At the r2SCAN+U level, TlUO3 (Pm-3m) shows an average partial charge on thallium by Bader partitioning of 0.74 e, an average partial charge on uranium by Bader partitioning of 2.85 e and an average partial charge on oxygen by Bader partitioning of -1.20 e.